First-principles data

| formula | space group | method | bulk modulus [GPa] |
|---|---|---|---|
| Ta4CN3 | P63/mmc | DFT (r2SCAN) | 349 |